DFT results

Within r2SCAN meta-GGA, ScRuIrGa (Pmmm) is found to have a nearest neighbours (Ir–Ga) of 2.67 Å and a nearest neighbours (Sc–Ru) of 2.67 Å.

Rb₂TaNiS₄ (Fddd) was studied in r2SCAN+rVV10, where its nearest neighbours (Ta–S) equals 2.28 Å, its nearest neighbours (Ni–S) equals 2.29 Å and its nearest neighbours (Rb–S) equals 3.46 Å.

RbTlAs₂O₆ (C2/c) was studied in r2SCAN meta-GGA, where its nearest neighbours (As–O) equals 1.63 Å, its nearest neighbours (Tl–O) equals 2.86 Å and its nearest neighbours (Rb–O) equals 2.94 Å.

Within r2SCAN meta-GGA, Sc2HfRh3Si3 (Amm2) is found to have a nearest neighbours (Rh–Si) of 2.49 Å, a nearest neighbours (Hf–Si) of 2.73 Å and a nearest neighbours (Sc–Si) of 2.73 Å.

Within r2SCAN meta-GGA, LaBeTiN₃ (P2₁/m) is found to have a nearest neighbours (Be–N) of 1.70 Å, a nearest neighbours (Ti–N) of 2.03 Å and a nearest neighbours (La–N) of 2.48 Å.

Within r2SCAN meta-GGA, Hf2MoFe3 (R-3m) is found to have a nearest neighbours (Fe–Fe) of 2.52 Å, a nearest neighbours (Mo–Fe) of 2.54 Å and a nearest neighbours (Hf–Fe) of 2.96 Å.

TlAgBaF6 (P312) was studied in r2SCAN meta-GGA, where its nearest neighbours (Tl–F) equals 2.17 Å, its nearest neighbours (Ag–F) equals 2.45 Å and its nearest neighbours (Ba–F) equals 2.61 Å.

Ca₅Pu₃N₈ (R3̄m) was studied in r2SCAN meta-GGA, where its nearest neighbours (Pu–N) equals 2.30 Å and its nearest neighbours (Ca–N) equals 2.47 Å.

Within r2SCAN meta-GGA, KLiZn₂O₃ (P4₂/mnm) is found to have a nearest neighbours (Li–O) of 1.92 Å, a nearest neighbours (Zn–O) of 1.93 Å and a nearest neighbours (K–O) of 2.92 Å.

Sr₆MgGa₂ (Immm) was studied in r2SCAN meta-GGA, where its nearest neighbours (Ga–Ga) equals 2.61 Å, its nearest neighbours (Sr–Ga) equals 3.22 Å, its nearest neighbours (Mg–Ga) equals 3.32 Å and its nearest neighbours (Sr–Mg) equals 3.67 Å.

Ag₂TiGeO₅ (Cmc2₁) was studied in r2SCAN meta-GGA, where its nearest neighbours (Ti–O) equals 1.75 Å, its nearest neighbours (Ge–O) equals 1.76 Å and its nearest neighbours (Ag–O) equals 2.24 Å.

C₁₅H₁₈NOP (P2₁) was studied in r2SCAN+rVV10, where its nearest neighbours (H–N) equals 1.01 Å, its nearest neighbours (C–H) equals 1.08 Å, its nearest neighbours (C–N) equals 1.36 Å, its nearest neighbours (C–O) equals 1.36 Å, its nearest neighbours (C–C) equals 1.38 Å and its nearest neighbours (H–P) equals 1.42 Å.

ZrCuGaAl (Pmmm) was studied in r2SCAN meta-GGA, where its nearest neighbours (Cu–Al) equals 2.81 Å and its nearest neighbours (Zr–Ga) equals 2.81 Å.

Within r2SCAN meta-GGA, YZn4Ga2 (Cmmm) is found to have a nearest neighbours (Ga–Ga) of 2.43 Å, a nearest neighbours (Zn–Ga) of 2.51 Å and a nearest neighbours (Y–Ga) of 3.10 Å.

Within r2SCAN meta-GGA, Ra₃AlO₅ (I4/mcm) is found to have a nearest neighbours (Al–O) of 1.77 Å and a nearest neighbours (Ra–O) of 2.74 Å.

Na₂Pb₃Br₈ (C2/m) was studied in r2SCAN+rVV10, where its nearest neighbours (Na–Br) equals 2.88 Å and its nearest neighbours (Pb–Br) equals 2.94 Å.

Ho₂(C₂O₄)(HPO₃)₂·4H₂O (P1̄) was studied in r2SCAN meta-GGA, where its nearest neighbours (H–O) equals 0.97 Å, its nearest neighbours (C–O) equals 1.25 Å, its nearest neighbours (H–P) equals 1.39 Å, its nearest neighbours (P–O) equals 1.52 Å and its nearest neighbours (Ho–O) equals 2.27 Å.

Within r2SCAN meta-GGA, Cu5Zn5Ga2 (R-3m) is found to have a nearest neighbours (Cu–Ga) of 2.42 Å and a nearest neighbours (Cu–Zn) of 2.44 Å.

Within r2SCAN meta-GGA, CaNiRhGa2 (I-4m2) is found to have a nearest neighbours (Ni–Ga) of 2.41 Å, a nearest neighbours (Rh–Ga) of 2.41 Å and a nearest neighbours (Ca–Ga) of 3.17 Å.

Within r2SCAN+rVV10, MnNpSe₄ (P2/m) is found to have a nearest neighbours (Mn–Se) of 2.54 Å and a nearest neighbours (Np–Se) of 2.77 Å.

ScTa₄Mn₅ (P4/mmm) was studied in r2SCAN meta-GGA, where its nearest neighbours (Ta–Mn) equals 2.63 Å and its nearest neighbours (Sc–Mn) equals 2.95 Å.

LiAcPuO5 (C2/c) was studied in r2SCAN+U, where its nearest neighbours (Pu–O) equals 1.95 Å, its nearest neighbours (Li–O) equals 2.01 Å and its nearest neighbours (Ac–O) equals 2.44 Å.

Within r2SCAN meta-GGA, Zr₅Mn₄Zn (P4/mmm) is found to have a nearest neighbours (Zr–Mn) of 2.92 Å and a nearest neighbours (Zr–Zn) of 2.93 Å.

Within r2SCAN meta-GGA, Mg₄IrPd₃ (P4/mmm) is found to have a nearest neighbours (Mg–Ir) of 2.69 Å and a nearest neighbours (Mg–Pd) of 2.69 Å.

Within r2SCAN+rVV10, Sr₂CaAl₂Sb₄ (C2/m) is found to have a nearest neighbours (Al–Sb) of 2.61 Å, a nearest neighbours (Ca–Sb) of 3.14 Å and a nearest neighbours (Sr–Sb) of 3.39 Å.

Ni₂AuGa₂ (P4/mbm) was studied in r2SCAN meta-GGA, where its nearest neighbours (Ni–Ga) equals 2.46 Å and its nearest neighbours (Au–Ga) equals 2.65 Å.

Within r2SCAN+rVV10, Na2SrPuSe4 (P2/m) is found to have a nearest neighbours (Pu–Se) of 2.80 Å, a nearest neighbours (Na–Se) of 2.94 Å and a nearest neighbours (Sr–Se) of 3.04 Å.

CaLa₃Cu₂ (Pmc2₁) was studied in r2SCAN meta-GGA, where its nearest neighbours (La–Cu) equals 2.90 Å and its nearest neighbours (Ca–Cu) equals 3.00 Å.

K₃UO₄ (P2/c) was studied in r2SCAN+U, where its nearest neighbours (U–O) equals 2.07 Å and its nearest neighbours (K–O) equals 2.60 Å.

Within r2SCAN meta-GGA, CaEuNBr (R3m) is found to have a nearest neighbours (Ca–N) of 2.50 Å, a nearest neighbours (Eu–N) of 2.52 Å and a nearest neighbours (Ca–Br) of 3.05 Å.

dittmarite-type KMnPO₄·H₂O was studied in r2SCAN+U, where its nearest neighbours (H–O) equals 0.98 Å, its nearest neighbours (P–O) equals 1.52 Å, its nearest neighbours (Mn–O) equals 2.10 Å and its nearest neighbours (K–O) equals 2.67 Å.

Within r2SCAN meta-GGA, MgPd₂Ga₄ (P4₂/mnm) is found to have a nearest neighbours (Pd–Ga) of 2.51 Å and a nearest neighbours (Mg–Pd) of 2.83 Å.